Calculated properties

Ag3AuSe2 (R32), (10-10) surface, 8.4 Å film
functional: MS-B86bl
remark: doubtful: it includes the strain energy of another functional's geometry
surface energy σ: 0.04 J/m2